DFT results

| Formula | System | Method | Remark | Kinetic energy of the departing fragment along the normal (at 14.71 fs) [eV] | Kinetic energy of the departing fragment along the normal (at 27.47 fs) [eV] | Kinetic energy of the departing fragment along the normal (at 46.53 fs) [eV] | Kinetic energy of the departing fragment along the normal (at 65.2 fs) [eV] | Kinetic energy of the departing fragment along the normal (at 88.45 fs) [eV] | Kinetic energy of the departing fragment along the normal (at 114.45 fs) [eV] |
|---|---|---|---|---|---|---|---|---|---|
| rearranged form of amorphous HfO2 with F, then modified (O replaced by 2 F: 3.3 per nm²) | recoil ejection of HfF from the surface, kick along the outward normal to the group HfF as a whole, which has 1 Hf-O and 5 Hf-F bonds to the surface and whose Hf lies 2.21 Å below the highest atom, 1.19 nm² cell at 0 K, one trajectory after a recoil of 15.31 eV, the departing fragment being the kicked atoms with any ligands that hung on them, less any that have broken away | r2SCAN molecular dynamics | may be off, as the trajectory didn't conserve energy well; a learned potential made the glass | 13.64 | 11.13 | 7.47 | 5.61 | 4.05 | 3.18 |